Simulation summary

(10-10) surface of GaN, capped with one NH2 per top-layer Ga and one H per top-layer N, after uptake of 1.0 HF per nm², 0.99 nm² supercell by r2SCAN+rVV10 -> mean net atomic charge (Bader) before modification, surface Ga that gains 1 added F neighbors 1.69 e, ⟨q_Bader⟩ after modification, surface Ga coordinated by 1 added F 1.78 e, starting mean length of the surviving Ga–N back bonds at surface Ga to which 1 added F will be bonded 1.954 angstrom, mean d(Ga–N) of intact back bonds, post-modification, surface Ga with 1 added F 1.924 angstrom